The $\mathrm{C_{O}}$-$\mathrm{H_{i}}$ associate in m-hafnium(IV) oxide (3-coordinate O site, mean O–Hf bond length 2.08 Å, spin-only moments 0 μB (charge +3) and 1 μB (charge +2), charge +2 in a higher-lying local minimum) was studied in DD-r2SCAN (remark: it has rearranged away from the named sites; one charge is never the lowest (negative U); the host also self-traps holes; such values missed their lab check), where its emission width at 0 K (hole capture at charge +2) equals 0.52 eV.